{"compound": "gaseous TiCl(NMe2)2", "system": "name: chlorobis(dimethylamido)titanium", "method": "ωB97M-V without VV10//ωB97X-D3(BJ)", "remark": "not checked against measurements", "mean static electronic polarizability [Å³]": 18.6}
{"compound": "fluorinated bixbyite In2O3(111), with 3.4 bridging F per nm², after replacing 0.6 O per nm² by 2 F each", "system": "1.78 nm² cell", "method": "r2SCAN+rVV10", "mean Bader charge before the modification (surface In bonded to 1 F of the added atoms) [e]": 1.94, "mean Bader charge after the modification (surface In bonded to 1 F of the added atoms) [e]": 1.98, "mean length of the intact back bonds to F, O before the modification (surface In bonded to 1 F of the added atoms) [Å]": 2.185, "mean length of the intact back bonds to F, O after the modification (surface In bonded to 1 F of the added atoms) [Å]": 2.187}
{"compound": "intergranular diffusion of Si along the Σ9 (221)[1-10] symmetric tilt boundary in fcc Al", "method": "DFT (PBEsol)", "remark": "the same calculation in r2SCAN missed its lab check", "migration barrier of the pair of substitutional Si and a vacancy on Al sites (along [1-10]) [eV]": 0.39, "migration barrier of the pair of substitutional Si and a vacancy on Al sites (along [11-4]) [eV]": 0.64, "migration barrier of the Si interstitial or interstitialcy (along [1-10]) [eV]": 0.45, "migration barrier of the Si interstitial or interstitialcy (along [11-4]) [eV]": 0.80}
{"compound": "aqueous half-reaction [SnF2(OH)2(H2O)2] + 2 H⁺ + 2 e⁻ ⇌ [SnF2(H2O)] + 3 H2O", "method": "DLPNO-CCSD(T)/CBS//B3LYP-D4 plus ωB97M-V/SMD solvation with no outer waters", "remark": "the same calculation in ωB97M-V/SMD missed its lab check; the method's mean absolute error on like measurements is 0.29 V", "standard reduction potential vs SHE [V]": 0.35}
{"compound": "clean (0001) facet of Ru", "system": "reaction Ti(NMe2)4 → Ti(NMe2)3* + NMe2* (Ti(NMe2)4 = tetrakis(dimethylamido)titanium) at a full inhibitor layer of bis(dimethylamino)dimethylsilane (bound by SiMe2(NMe2)2 → SiC6H17N2* + ½ H2; 1.9 per nm²), less one molecule per cell,, 1.57 nm² cell, gas at 10 Pa", "method": "transition-state theory on rev-vdW-DF2//r2SCAN+rVV10", "remark": "not checked against measurements; from a constrained structure, not a true saddle; the inhibitors move aside, over an unknown barrier; the product can fall back, so it assumes a further step that takes 1 s; the top may be a constrained point on the way into the layer; with estimated vibrations", "log10 of the net rate per site in s⁻¹, ignoring competing reactions (150 °C)": -6.3, "log10 of the net rate per site in s⁻¹, ignoring competing reactions (250 °C)": -6.8, "log10 of the net rate per site in s⁻¹, ignoring competing reactions (350 °C)": -8.7}
{"compound": "oxygen vacancy in low-density amorphous InGaZnO4 (5.24 g/cm³)", "system": "168-atom sample no. 1", "method": "DD-PBE0 + transition-state theory with r2SCAN prefactors", "remark": "a learned potential made the glass; not checked against measurements; corrected for the glass's own relaxation", "activation energy of the defect's diffusivity (charge +2, 100 to 400 °C) [eV]": 1.39, "log10 of the diffusivity's Arrhenius prefactor in cm²/s (charge +2, 100 to 400 °C)": -2.0}
{"compound": "O2 molecule at an interstitial site in amorphous InGaZnO with an In:Ga:Zn ratio of 1:3:6", "system": "at a site beside a void where it rests at charge 0 as a triplet O2 molecule, with O bonded to no metal, and O bonded to no metal, Fermi level at the conduction band minimum, against O2 gas", "method": "HSE06 hybrid DFT", "remark": "a learned potential made the glass; not checked against measurements, and a related check on crystals missed; without dispersion; one site in one model; includes a lasting rearrangement of the glass", "formation energy (charge -2) [eV]": -1.38}
{"compound": "WSi2", "system": "(1 1 -1) surface plane, C11b structure, unreconstructed, vicinal to (110), lowest-energy edge termination in PBEsol at midway chemical potentials, whose least coordinated atom is Si with 5 neighbours, with 1 more Si atom per period than the crystal and its terraces would have", "method": "r2SCAN+rVV10 on rescaled PBEsol geometries", "remark": "not checked against measurements", "work function [eV]": 4.41}
{"compound": "α-cristobalite SiO2(101) with a single-silanol density of 4.9 nm⁻²", "system": "reaction O-SiH(NMe2)2* + NH2 → O-SiH(NMe2)(NMeCH2)* + NH3 (hydrogen abstraction by a radical; following O-H* + SiH(NMe2)3 → O-SiH(NMe2)2* + HNMe2; the grafted Si is bonded to one O of the surface), 1.63 nm² cell", "method": "transition-state theory on HSE06-D3(BJ)//r2SCAN+rVV10 with a ωB97M-V cluster correction", "remark": "not checked against measurements; depends by tenths of an eV on whether the radical is hydrogen-bonded; depends on whether the radical takes a hydrogen bond", "log10 of the rate constant of crossing the barrier in s⁻¹ (from the adsorbed state, 300 °C)": 9.4}
{"compound": "HfZrO4", "space_group": "Pc", "system": "interstitial H, net spin 0 μB at charge +1 and 1 μB at charge 0", "method": "r2SCAN meta-GGA", "remark": "one charge is never the lowest (negative U); this method missed its lab check", "transition level above valence band (+1/0) [eV]": 4.40, "transition level below conduction band (+1/0) [eV]": 0.07}
{"compound": "bare W(110)", "system": "thiophene adsorbed, 1.13 nm² cell, gas at 10 Pa", "method": "transition-state theory on r2SCAN+rVV10", "log10 of the equilibrium fractional coverage by the intact molecule, ignoring reactions (250 °C)": 0.0}
{"compound": "the gas-phase dissociative ionization e⁻ + BH2(iPr) → BH2⁺ + iPr + 2 e⁻", "method": "B2GP-PLYP-D3(BJ)//ωB97X-D3(BJ)", "remark": "not checked against measurements", "thermochemical threshold energy at 0 K [eV]": 12.27}
{"compound": "Mg-substituted ZnO in the layered hexagonal phase, kept flat, with Mg at 66.7% cation-site occupancy", "system": "clamped to the wurtzite phase's (0001) plane at +1% biaxial strain, one quasi-random Mg32Zn16O48 cell", "method": "r2SCAN+rVV10", "remark": "not checked against measurements", "energy relative to the wurtzite film [meV per formula unit]": 78.5}
{"compound": "tetragonal CuAl2", "space_group": "I4/mcm", "system": "freestanding NW (wire axis ∥ [100], D = 1 nm), 33 atoms per repeat, as Al22Cu11, 300 K, current along the wire, by projection on atomic spheres", "method": "r2SCAN meta-GGA", "remark": "partly reconstructed from the ideal cut", "share of the ballistic conductance (on the undercoordinated atoms) [%]": 68.0}
{"compound": "splitting of adsorbed CH3O into adsorbed HCHO and one hydrogen adatom on the silicon-terminated (10-11) plane of hexagonal MoSi2", "method": "harmonic transition-state theory on rev-vdW-DF2", "remark": "this method missed its lab check on barriers; the surface itself rearranges", "log10 of the forward rate constant in s⁻¹ (200 °C)": -2.6, "log10 of the forward rate constant in s⁻¹ (300 °C)": 0.0, "log10 of the forward rate constant in s⁻¹ (400 °C)": 1.9, "log10 of the backward rate constant in s⁻¹ (300 °C, per site at unit coverages)": 1.2}
{"compound": "gas-phase electron-impact dissociative ionization e + TaCl3(NH2) → TaCl2(NH2)⁺ + Cl + 2e", "method": "CCSD(T)//ωB97X-D3(BJ)", "remark": "not checked against measurements", "thermochemical threshold energy at 0 K [eV]": 11.31}
{"compound": "a-Al2O3 functionalized with OH at 7.2 groups/nm²", "system": "Br atom (bonded to Ti; accepting an H bond from O; one of 2 alike) of intact adsorbed TiBr4, coverage 0.90 per nm²", "method": "PBEsol ΔSCF on r2SCAN+rVV10 geometries", "remark": "its lab check passed, but had no case like this; one small patch, and a learned potential made the glass; the surface is metastable, as it has a lower form; partly dissociated, with a bond stretched by over 18%; a bond of the surface opens", "core-level Br 3d5/2 binding energy (from the vacuum level of the adsorbate-free surface, calibrated to one measured line) [eV]": 73.60}
{"compound": "Be-Zr co-doped wurtzite AlN with 4.17% Be and 4.17% Zr on the cation sites", "system": "stress-free, one quasi-random Al44Be2Zr2N48 cell", "method": "DFT-LDA", "remark": "the same calculation in r2SCAN+rVV10 missed its lab check", "electromechanical coupling kt² [%]": 9.6}
{"compound": "amorphous HfO2 with 6.7 OH per 100 Å² of surface", "system": "reaction HfCl4 → HfCl3* + Cl* at a full inhibitor layer of iodoethane (bound by EtI → C2H5* + I*; 1.7 per nm²), 1.19 nm² cell, gas at 10 Pa", "method": "transition-state theory on rev-vdW-DF2//r2SCAN+rVV10", "remark": "not checked against measurements; one patch of a glass that a learned potential made; with estimated vibrations", "log10 of the rate constant of the reaction from the adsorbed state in s⁻¹ (250 °C)": 2.5}
{"compound": "bare Mo(110)", "system": "intact adsorbed NMe3, coverage 0.89 per nm²", "method": "r2SCAN on r2SCAN+rVV10 geometries", "work function with the adsorbate [eV]": 3.62}
{"compound": "TiN(111), with a full layer of O in the places of the next N, and H on one O in three", "system": "reaction O-H* + MoOCl4 → O-MoCl4(OH)*, 0.93 nm² cell", "method": "RPBE//r2SCAN+rVV10", "remark": "r2SCAN+rVV10 missed its lab check on barriers; includes a rearrangement of the surface", "activation barrier (from the adsorbed state) [eV]": 0.48}
{"compound": "gas-phase dissociative electron attachment e⁻ + Rh(Me-amd)(CO)2 → Rh(CO)2⁻ + Me-amd", "system": "Me-amd: N,N'-dimethylacetamidinato", "method": "r2SCAN-D4//ωB97X-D3(BJ)", "remark": "not checked against measurements", "thermochemical threshold energy at 0 K [eV]": 1.59}
{"compound": "gaseous SiCpF3", "system": "name: (cyclopentadienyl)trifluorosilane", "method": "binary-encounter-Bethe (BEB) theory on Hartree-Fock orbitals with an ωB97M-V threshold", "remark": "not checked against measurements", "total electron-impact ionization cross section at 70 eV [Å²]": 14.4, "total electron-impact ionization cross section at 100 eV [Å²]": 14.6, "total electron-impact ionization cross section at 200 eV [Å²]": 12.3, "total electron-impact ionization cross section at 500 eV [Å²]": 7.63, "total electron-impact ionization cross section at 1000 eV [Å²]": 4.73}
{"compound": "gas-phase ion-pair formation e⁻ + BMe2Et → BMeEt⁺ + CH3⁻ + e⁻", "method": "ωB97M-V//ωB97X-D3(BJ)", "remark": "not checked against measurements", "thermochemical threshold energy at 0 K [eV]": 10.22}